Calculated properties

According to DFT-PBE, the (101) surface plane of Zr2Al (I4/mcm) (8.5-Å-thick slab) has a nearest-neighbor distance averaged over all atoms of 2.816 Å, a film thickness t from the outermost nuclear positions of 6.781 Å and a separation of the closest pair of atoms of 2.692 Å.